With ωB97X-D3(BJ), we obtain for gaseous ZnEt2(NH3)⁻ (doublet, in loosely held pieces, anion of: amminediethylzinc) (remark: more diffuse functions might bind the anion more; the ion is at best metastable) a zero-point energy of 4.436 eV.